Q: What does r2SCAN+rVV10//rev-vdW-DF2 give for the dissociation step *Rh(CH2CHCH2)(CH2CHCH) → *Rh(CH2CHCH2) + *CH2CHCH on the (100) facet of Rh (remark: the same calculation in rev-vdW-DF2 missed its lab check)?
A: The activation barrier from the adsorbed reactant is 0.24 eV.

Task: estimate the RPBE//rev-vdW-DF2 result for N2H4(ads) → NH2NH(ads) + H(ads) on Mo(321) at a (CH3)3CN precoverage of 3.0 nm⁻² (1.67 nm² cell) (remark: the layer has a lower arrangement that the search missed; the search may have missed a lower arrangement of the layer).
Answer: activation barrier from the adsorbed reactant 0.65 eV

Task: estimate the RPBE//rev-vdW-DF2 result for Ir(acac)(CO)2* → Ir(acac)(CO)* + CO* on the Ir(100) surface (acac: acetylacetonate) (remark: the barrier may be too low, as DFT didn't follow the whole path; it probably has a faster way to split; the top lies below the separated reactants or products).
Answer: activation barrier from the adsorbed reactant -0.42 eV and energy of the transition state relative to the gas-phase reactant -1.45 eV

Task: estimate the optB88-vdW//rev-vdW-DF2 result for the dissociation of adsorbed (CH3)3CNH2 into adsorbed CH3C(CH2)(CH3)NH2 and H on Ru(0001) with 1.3 preadsorbed ethylbenzene molecules per nm² (1.59 nm² cell, PhEt: ethylbenzene) (remark: the same calculation in rev-vdW-DF2 missed its lab check on clean surfaces' barriers).
Answer: activation barrier from the adsorbed reactant 0.79 eV